Simulation summary

Crystal & Symmetry & Functional & Remark & Excess enthalpy over a mechanical mixture of P4/mmm Mg$_{2}$YSi$_{2}$ and P4/mmm Zn$_{2}$YSi$_{2}$ [meV/atom] \\
\hline
YZnMgSi$_{2}$ & Pmmm, No. 47 & optB88-vdW & doubtful: the cell and its end members may not have kept one structure & -23.44 \\
Y$_{2}$ZnMg$_{3}$Si$_{4}$ & Fmmm, No. 69 & PET-MAD-S 1.6 (machine-learned potential) & doubtful: the cell and its end members may not have kept one structure & 0.573 \\